At the SevenNet-l3i5 (machine-learned potential) level, MgTaNbO6 [P-421m] shows a volume per atom of 11.8 Å3/atom.
According to PBEsol, the (010) surface of FeCoB2 [Pmc21] (3.9 Å film) has a work function Φ of 4.77 eV.
At the PBEsol level, ordered W0.5Mo0.5 [C2/m] shows a DOS near E_F (about ±0.2 eV) of 0.526 states/eV per atom.
According to r2SCAN, Sb substituting for W in NbWSe4 [P-6m2] (1 in 4) (remark: doubtful: the cells may differ in a second way, such as a distortion that only some of them made, so their differences needn't come from the stated change) has a DOS near E_F (about ±0.4 eV) of 0.464 states/eV per atom.